First-principles data

* trigonal Zr10Si7 (P-31m, no. 162): r²SCAN lattice constant a 8.101 Å, lattice constant c 5.664 Å